Computed values

At the hybrid DFT (HSE06) level, Si on Hf's site near the interface of monoclinic HfO2(001) on amorphous SiO2 (0.4 Å into the monoclinic HfO2 from interface 2, at a site bonded to 7 O) (remark: one site in one model; a metastable level; includes a wider rearrangement of the stack; not converged with the cell's size; this method missed its lab check; includes rebonding) shows a vertical level above valence band of monoclinic HfO2 (charge -2 to -1) of 2.06 eV, a relaxation energy after the vertical transition (charge -2 to -1) of 3.06 eV and a mass-weighted displacement ΔQ between the charge states (-1/-2) of 12.2 amu^½ Å.